Calculations on the reaction OH* → H* + O* on Si-terminated HfSi(210) (axes b < c < a) with harmonic transition-state theory on rev-vdW-DF2 (remark: this method missed its lab check on barriers) yield a log₁₀ of the forward rate constant k_f (s⁻¹) at 200 °C of 1.5, a log₁₀ of the forward rate constant k_f (s⁻¹) at 300 °C of 3.3, a log₁₀ of the forward rate constant k_f (s⁻¹) at 400 °C of 4.6 and a log₁₀(k_−1/s⁻¹), reverse step, per site with θ = 1 for each reacting adsorbate, T = 300 °C of -2.6.
Calculations on CH3OH* → CH3* + OH* on the Ru(10-15) surface with 1.8 (EtCp) nm⁻² preadsorbed (surface cell area 1.69 nm²) with harmonic transition-state theory on optB88-vdW//rev-vdW-DF2 (remark: the same calculation in rev-vdW-DF2 missed its lab check on clean surfaces' barriers; only an estimate, as no saddle converged) yield a log₁₀ of the forward rate constant k_f (s⁻¹) at 200 °C of 9.0, a log₁₀ of the forward rate constant k_f (s⁻¹) at 300 °C of 9.6, a log₁₀ of the forward rate constant k_f (s⁻¹) at 400 °C of 10.1 and a log₁₀(k_−1/s⁻¹), reverse step, per site with θ = 1 for each reacting adsorbate, T = 300 °C of -2.9.